DFT results

At the r2SCAN+rVV10 level, the P21/c monoclinic phase of HfO2 with Ag dopants at 6.25% of cation sites and charge-neutralizing O vacancies at 4.69% of sites (stress-free, one quasi-random Hf30Ag2O61 cell) shows an average transverse effective charge Z*T of Ag of 1.22 e, an average transverse effective charge Z*T of Hf of 5.09 e and an average transverse effective charge Z*T of O of -2.54 e.